ZnCd3SSe2Te (Amm2, No. 38) by Stillinger-Weber (force field) → average volume per atom 27.0 Å3/atom